Computed values

We ran sX-LDA on Nb2Re7 (P-3m1) (on the lattice of V2Re7) and found that its calculated bandgap energy is 0.00 eV.
When BaZrPd2Sb2 (P-3m1) (-1.5% biaxial strain in the (0001) plane) is calculated with GGA-PBEsol, the D(E) averaged from about 0.2 eV below to about 0.2 eV above EF is 0.495 states/eV per atom, the strain energy Es is 6.494 meV per atom and the mean in-plane stress (negative in compression) is -2.926 GPa.
When Cs2NiF5 (P4/mmm, no. 123) is calculated with GGA-PBEsol, the shear modulus (VRH average) is 14.48 GPa, the E_VRH is 36.54 GPa, the largest local magnetic moment (spin contribution) is 0.586 μ_B, the Hill-averaged Poisson ratio is 0.261, the longitudinal wave speed cL in a polycrystal is 3.239 km/s and the transverse wave speed cT in a polycrystalline solid is 1.841 km/s.
We ran GGA-PBEsol on PdAs2O6 (P-31m) (+0.5% biaxial strain in the (10-10) plane) and found that its D(E) averaged from about 0.2 eV below to about 0.2 eV above EF is 0.441 states/eV per atom, its strain energy Es is 0.340 meV per atom and its mean in-plane stress (negative in compression) is 1.177 GPa.
When GaAl4P5 (I-4m2, no. 119) is calculated with GGA-PBEsol, the calculated smallest direct gap is 1.548 eV.
When aluminum tetraoxycarbide (Cmc21, no. 36) (+6.75% shear strain between [010] and [100]) is calculated with GGA-PBEsol, the calculated smallest direct gap is 3.752 eV.
When MnFePb2 (P4/mmm, no. 123) is calculated with PET-OMat-S (machine-learned potential) (remark: doubtful: it relaxed to a cell whose proportions differ from the given one's by over 8%), the atomic volume is 21.1 Å³/atom.
When Na2CuCl3 (I4/mmm) is calculated with HSEsol (remark: doubtful), the orientationally averaged effective hole mass (harmonic average) is 1.215 m₀.